Simulation summary

Crystal & Space group & System & lab value & Method & Remark & Surface energy per unit area [J/m^2] \\
\hline
(110)-oriented Mo$_4$Ti surface & I4/m & 15.0 Å film & - & EAM (force field) & - & 2.60 \\
(111)-oriented CoSr$_2$H$_6$ surface & Fm$\bar{3}$m & 8.6 Å film & - & GGA-PBE & - & 0.50 \\
InAlCO & P3m1 & (11-20) surface, 8.5 Å film & - & GGA-PBE & doubtful: it includes the strain energy of another functional's geometry & 1.06 \\
(0001)-oriented HfCu$_2$P$_2$ surface & P$\bar{3}$m1 & 6.1 Å film & - & r2SCAN meta-GGA & doubtful: it includes the strain energy of another functional's geometry & 0.72 \\
Ru2GaP & P21 & (100) surface, 4.7 Å film & - & GGA-PBE & doubtful: it includes the strain energy of another functional's geometry & 1.78 \\
(001)-oriented CrSi surface & P2$_1$3 & 11.4 Å film & - & r2SCAN meta-GGA & doubtful & 2.31 \\
(10$\bar{1}$0)-oriented GaAl$_5$N$_6$ surface & P31m & 4.7 Å film & - & SevenNet-l3i5+D3(BJ) (machine-learned potential) & - & 2.74 \\
(11$\bar{2}$0)-oriented α-Ti surface & - & 7.3 Å film & Ti (P63/mmc): mean surface energy 1.7 J/m² & GGA-PBEsol & doubtful: it includes the strain energy of another functional's geometry & 2.27 \\
(11$\bar{2}$0)-oriented Al$_3$CuIr surface & P3m1 & 4.2 Å film & - & GGA-PBE & - & 1.49 \\
(101)-oriented La$_2$O$_2$Te surface & I4/mmm & 11.8 Å film & - & SevenNet-l3i5 (machine-learned potential) & - & 0.65 \\
(001)-oriented CuAg surface & C2/m & 17.2 Å film & - & r2SCAN meta-GGA & - & 1.17 \\
In5PAs3Sb & R3m & (11-20) surface, 8.7 Å film & - & PET-MAD-S 1.6 (machine-learned potential) & - & 0.54 \\